r²SCAN gives YAgOTe (space group R-3m, rhombohedral) a harmonic average of the effective mass of holes over crystal directions of 0.482 m0. AM05 predicts that PbCd2S3 (space group Imm2) (remark: doubtful) has a harmonic average of the effective mass of holes over crystal directions of 1.240 m0. GGA-PBEsol gives Sr2TlInCl2Br4 (space group Pm, monoclinic) a harmonic average of the effective mass of holes over crystal directions of 1.807 m0, a Hill shear modulus of 6.20 GPa, a Young's modulus E in the Hill approximation of 16.13 GPa, a Γ-point frequency of the computational cell's topmost phonon branch of 185.1 cm-1, an enthalpy of mixing ΔH_mix from the P21/m end members SrInClBr2 and SrTlClBr2 of 0.372 meV per atom and a Poisson's ratio νH in the Hill approximation of 0.300. HISS predicts that ordered NaVBr2.5Cl0.5 (space group Amm2, orthorhombic) (remark: not the ground state; doubtful) has a harmonic average of the effective mass of holes over crystal directions of 4.179 m0. GGA-PBEsol predicts that TiPtO4 (space group I4_1md, tetragonal) has a harmonic average of the effective mass of holes over crystal directions of 1.372 m0, a Hill shear modulus of 80.94 GPa, a Young's modulus E in the Hill approximation of 218.6 GPa, a C11 of 459.8 GPa and a C12 of 35.13 GPa. HSE06 gives barium yttrium tantalate (Ba2YTaO6) (space group C2/m, monoclinic) (remark: doubtful) a harmonic average of the effective mass of holes over crystal directions of 1.929 m0. GGA-PBEsol gives HfTi2SiO8 (space group Imm2, orthorhombic) a harmonic average of the effective mass of holes over crystal directions of 1.864 m0. r²SCAN gives BaSrH3Cl (space group C2/m, monoclinic) a harmonic average of the effective mass of holes over crystal directions of 0.400 m0. AM05 predicts that Cs4AuLiAs2 (space group C2/m) (remark: doubtful) has a harmonic average of the effective mass of holes over crystal directions of 1.408 m0. r²SCAN gives InPO4 (space group I41/amd) (remark: doubtful: two programs disagree under PBEsol) a harmonic average of the effective mass of holes over crystal directions of 4.419 m0. mBJ predicts that Ag2SnSe2Te (space group Cmc2_1, orthorhombic) has a harmonic average of the effective mass of holes over crystal directions of 0.277 m0. r²SCAN predicts that BeMg3Se4 (space group I-42m, tetragonal) has a harmonic average of the effective mass of holes over crystal directions of 0.524 m0. LDA predicts that Ga2BNP2 (space group Cm) (remark: doubtful: the gap is so narrow that the bands may be inverted) has a harmonic average of the effective mass of holes over crystal directions of 0.286 m0. GGA-PBEsol gives CsGeSeS2 (space group P1, triclinic) (remark: doubtful) a harmonic average of the effective mass of holes over crystal directions of 1.121 m0. rVV10 predicts that MoSeTe (space group Pm) has a harmonic average of the effective mass of holes over crystal directions of 1.314 m0, a Hill shear modulus of 24.36 GPa, a Young's modulus E in the Hill approximation of 61.11 GPa and a Poisson's ratio νH in the Hill approximation of 0.254. LDA gives HgSbOSe (space group C2, monoclinic) a harmonic average of the effective mass of holes over crystal directions of 0.605 m0. GGA-PBEsol predicts that Sr2ScSbO6 (space group I4/m, tetragonal) (remark: doubtful: two programs disagree under PBEsol) has a harmonic average of the effective mass of holes over crystal directions of 2.078 m0. r²SCAN predicts that PbB2ZrS6 (space group R-3, rhombohedral) has a harmonic average of the effective mass of holes over crystal directions of 0.646 m0 and a Γ-point frequency of the computational cell's topmost phonon branch of 816.5 cm-1. PBEsol+D3(BJ) gives Mg3HgSe4 (space group R-3m) a harmonic average of the effective mass of holes over crystal directions of 0.462 m0. r²SCAN predicts that MgV2S5O (space group Cm, monoclinic) (remark: doubtful) has a harmonic average of the effective mass of holes over crystal directions of 1.169 m0. GGA-PBEsol gives Cd2YBiO6 (space group R3) a harmonic average of the effective mass of holes over crystal directions of 3.218 m0, a Hill shear modulus of 55.00 GPa, a Young's modulus E in the Hill approximation of 145.9 GPa, a C11 of 237.4 GPa and a C12 of 126.5 GPa. LDA gives CdIn2SeTe3 (space group P1, triclinic) a harmonic average of the effective mass of holes over crystal directions of 0.140 m0. HSE06 gives NiNbVO6 (space group P1, triclinic) a harmonic average of the effective mass of holes over crystal directions of 1.376 m0 and a maximum local spin moment of 1.752 μB. mBEEF gives KBaSb (space group P6_3/mmc, hexagonal) a harmonic average of the effective mass of holes over crystal directions of 0.233 m0.